First-principles data

formula; symmetry; method; minimum first-shell distance around La [Å]; longest La bond length in the first coordination shell [Å]
Ag5LaSe4; C2/m, #12; r2SCAN meta-GGA; 3.015; 3.075